DFT results

Within transition-state theory on rev-vdW-DF2//r2SCAN+rVV10, the reaction O-H* + Hf(OtBu)4 → O-Hf(OtBu)3* + tBuOH (Hf(OtBu)4 = tetrakis(tert-butoxo)hafnium) on amorphous Ta2O5 with 4.7 OH per nm² (1.27 nm² cell, gas at 10 Pa) (remark: this method missed its lab check on sticking probabilities; a higher saddle may lie on the way; a lower path may exist; crowded by its periodic images; one patch of a glass that a learned potential made; the slab has a lower form) is found to have a log₁₀ of the net reaction rate per surface site (s⁻¹) at 150 °C, side reactions ignored of 4.1, a log₁₀ of the net reaction rate per surface site (s⁻¹) at 250 °C, side reactions ignored of 4.0, a log₁₀ of the net reaction rate per surface site (s⁻¹) at 350 °C, side reactions ignored of 4.0 and a log₁₀ of the net reaction rate per surface site (s⁻¹) at 450 °C, side reactions ignored of 4.0.
Within PBEsol, HfO2 (polar orthorhombic, No. 29) doped with Y on 12.5% of cation sites and F on 6.25% of anion sites (zero stress, single Hf28Y4O60F4 SQS cell, homogeneous polarization switching with polar and spacer layers interchanged) (remark: the same calculation in r2SCAN+rVV10 missed its lab check; another path to the same state is lower; real films switch at far lower fields) is found to have an Ec,int from the path's maximum slope, forward direction of 19.1 MV/cm and an intrinsic Ec from the steepest slope of the path (backward) of 8.7 MV/cm.
The point defect Ru_{Al} in α-aluminium oxide (overall spin moment 0 μB when the defect charge is -1, 1 μB when it is -2) was studied in HSE06 (remark: one charge is never the lowest (negative U)), where its mass-weighted atomic displacement between the relaxed -1 and -2 charge states equals 1.71 amu^½ Å and its maximum ionic displacement between the -1 and -2 charge states equals 0.24 Å.
Within rev-vdW-DF2, Sb-doped Ru(10-10) (one substitutional Sb in the topmost layer) (remark: this method missed its lab check on pure metals) is found to have a substitutional incorporation energy (Sb source: gaseous SbH3 minus 3/2 H2, Ru sink: crystalline Ru) of -3.42 eV and an impurity segregation energy, E(this site) − E(same site type 4.6 Å deep) of -3.00 eV.
SiH2⁻ formation through loss of neutral NH2 in DEA to gaseous SiH2(NH2) was studied in CCSD(T)//ωB97X-D3(BJ) (remark: not checked against measurements), where its thermochemical threshold Eth(0 K) equals 2.34 eV.
A H_{i}-N_{i} pair in m-hafnium dioxide (μ_tot(q = +1) = 1 μB, μ_tot(q = 0) = 0 μB, q = 0 in a metastable atomic configuration) was studied in HISS (remark: one charge is never the lowest (negative U)), where its mass-weighted atomic displacement between the relaxed +1 and 0 charge states equals 2.97 amu^½ Å and its maximum ionic displacement between the +1 and 0 charge states equals 0.26 Å.
Within r2SCAN+rVV10, one Y atom on free-standing pristine hexagonal bilayer SiO2 (remark: this method missed its lab check; the path didn't fully converge) is found to have a transition-state energy relative to the isolated atom, for passage through the sheet of 0.71 eV and a formation energy of the pass-through transition state, referenced to bulk Y of 5.05 eV.
Within LDA, wurtzite Al0.67Sc0.33N alloyed with Ga at 8.33% of the cation sites ((0001) film, in-plane biaxial strain 0%, a single quasi-random Al28Sc16Ga4N48 configuration) (remark: not checked against measurements) is found to have a static relative permittivity εr normal to c at constant strain of 9.95 and a κ33 (static, fixed strain) of 13.85.
Within LDA, RP-phase Ca4Ti3O10 (stress-free, space group P21/c, the ideal Ruddlesden-Popper cell's axes a ≤ b, single domain at 0 K and fixed strain) (remark: the same calculation in r2SCAN+rVV10 missed its lab check; the Ruddlesden-Popper cell can't hold tilts that may lower it) is found to have a total (electronic + ionic) dielectric constant along a of 107, a static dielectric constant along b of 107 and a static relative permittivity along the c axis of 31.1.
the anation of aqueous [CrF(H2O)5]²⁺ by F⁻ yielding [CrF2(H2O)4]⁺ + H2O was studied in PBE0-D3(BJ)/SMD//B3LYP-D4 with no outer waters (remark: the same calculation in ωB97M-V/SMD missed its lab check; the method's mean absolute error on like measurements is 8.8 log units), where its log10 of the complex formation constant at 25 °C equals 21.0.
the gas-phase ion-pair formation e⁻ + Sr(C5Me5) → Sr⁺ + C5Me5⁻ + e⁻ was studied in PBE0-D3(BJ)//ωB97X-D3(BJ) (remark: not checked against measurements), where its thermochemical threshold Eth(0 K) equals 7.07 eV.
Within r2SCAN+rVV10, tetragonal (P42/nmc) ZrO2 with Lu on 3.12% of the cation sites and Ta on 3.12% of the cation sites (stress-free, one quasi-random Zr30LuTaO64 cell) (remark: this method missed its lab check) is found to have a ΔE vs. Pca2_1 of 26.5 meV per formula unit.
cubic In2Pt (space group Fm-3m, #225) was studied in r2SCAN + SOC (remark: not checked against measurements), where its ρ₀λ figure of merit in the constant-mean-free-path approximation equals 9.81 ×10⁻¹⁶ Ω m².
Within RPBE//rev-vdW-DF2, the surface reaction cyclo[CCCH2CH2CCHCH2CH](ads) → cyclo[CCCH2CH2CCCH2CH](ads) + H(ads) on Rh(211) (remark: not checked against measurements) is found to have a ΔE_rxn (species adsorbed separately) of -0.41 eV.
Within PBE0-D3(BJ), the gas-phase reaction BH2(NEtMe) → BH2 + NEtMe (remark: not checked against measurements) is found to have a bond strength as the dissociation enthalpy at T = 298 K of 538.0 kJ/mol and a reaction entropy ΔSr (298 K, 1 bar) of 177 J/(mol K).
Within r2SCAN+rVV10, single In atom on a suspended 1T-PtSe2 monolayer containing a single Pt vacancy (deposited from above, final relaxed position) (remark: this method missed its lab check) is found to have a z (mid-plane of the sheet = 0) of 3.28 Å.
N on O's site in amorphous In-Zn oxide (In:Zn = 5:1) (at an O site originally bonded to Zn at 2.04 Å, In at 2.27 Å, In at 2.32 Å, In at 2.43 Å, In at 2.53 Å) was studied in HSE06 (remark: a learned potential made the glass; not checked against measurements, and a related check on crystals missed; a single hole may be bound too weakly; one site in one model), where its (0/+) defect level below the bottom of the conduction band equals 0.18 eV, its (-/0) defect level below the bottom of the conduction band equals 0.43 eV, its (0/+) defect level above the top of the valence band equals 1.71 eV and its (-/0) defect level above the top of the valence band equals 1.46 eV.
the gas-phase dissociative electron attachment e⁻ + Te(iPr)F → TeF + iPr⁻ was studied in r2SCAN-D4//ωB97X-D3(BJ) (remark: not checked against measurements), where its thermochemical threshold Eth(0 K) equals 2.38 eV.
Within PBEsol on r2SCAN geometries, an interstitial Y solute atom in organically modified silicate glass (SiCOH) with two methyl groups to every three Si (charge 0 e, most stable site in each amorphous cell, cell-averaged) (remark: not checked against measurements; the glass is a bond-switching model) is found to have a heat of solution relative to bulk Y of 1.13 eV and an insertion energy relative to an isolated Y atom of -3.48 eV.
Within HISS, interstitial carbon near the 4H-SiC(11-20)/SiO2 interface (at a depth of 2.2 Å in amorphous SiO2 from interface 1, first shell of 1 O + 1 Si for defect charge +2 and 1 O + 2 Si for -2) (remark: one site in one model; one charge is only metastable; includes a wider rearrangement of the stack; the same calculation in HSE06 missed its lab check) is found to have a thermodynamic transition level ε(0/-1) relative to the 4H-SiC valence band maximum of 3.90 eV.
Within r2SCAN, an In atom (bonded to 6 O; 3.80 Å from the defect) at an O vacancy (charge 0; the missing O was bonded to 1 In and 2 Ga; nearest metals Ga at 1.4 Å, Ga at 2.0 Å, In at 2.1 Å, Ga at 3.4 Å and Ga at 3.4 Å) in a-In-Ga-O (cation ratio In:Ga = 1:2) (remark: such values missed their lab check, which had only other elements; a learned potential made the glass) is found to have a nuclear quadrupole interaction constant C_Q(¹¹⁵In) of -311 MHz and an electric field gradient asymmetry parameter of 0.62.
A Ga atom (bonded to 4 O; 3.84 Å from the defect) at an O vacancy holding one H (charge -1; as H on metal; the missing O was bonded to 2 In and 1 Ga; nearest metals Ga at 1.8 Å, In at 2.2 Å, In at 2.5 Å, Ga at 3.2 Å and In at 3.5 Å) in a-InGaZnO4 (low density, 5.24 g/cc) was studied in r2SCAN (remark: such values missed their lab check; a learned potential made the glass; metals trap two of the electrons, and in HSE06 such forms are almost never as stable as charge +1; includes a lasting rearrangement of the glass), where its ⁷¹Ga quadrupolar coupling constant C_Q equals -26.0 MHz and its electric field gradient asymmetry parameter equals 0.63.
Within rev-vdW-DF2//r2SCAN+rVV10, the reaction Co* + 2 H(Me2amd)(g) → Co(Me2amd)2(g) + H2(g) (Me2amd = N,N'-dimethylacetamidinate) at the added Co atom (originally bonded to 3 Co) on Co(0001) with an adatom (1.31 nm² cell) (remark: not checked against measurements; another spin state is close in energy) is found to have a ΔE_overall per atom removed of 0.49 eV.
missing oxygen atom in amorphous In-Zn oxide with an In-to-Zn atomic ratio of 1:2 (156-atom supercell, sample 5, EF at the CBM, referenced to ½O2) was studied in r2SCAN (remark: a learned potential made the glass; not checked against measurements), where its formation energy of the energetically most favourable site, charge +2 equals 1.74 eV.